crystal & functional & result \\
\hline
orthorhombic BaPd(111)/ZrSi2-type HfGe2(001) interface & r²SCAN+rVV10 & work per unit area to separate the interface into two free surfaces 1.60 J m-2; shortest nearest-neighbor distance across the interface 2.43 angstrom; ΔΦ (film relative to the substrate) -1.71 eV \\
tetragonal HfO2(001)/rhombohedral CdCN2(01-12) interface, fit 2 & r²SCAN+rVV10 & work per unit area to separate the interface into two free surfaces 0.988 J m-2; shortest nearest-neighbor distance across the interface 2.20 angstrom; interface dipole 1.13 eV \\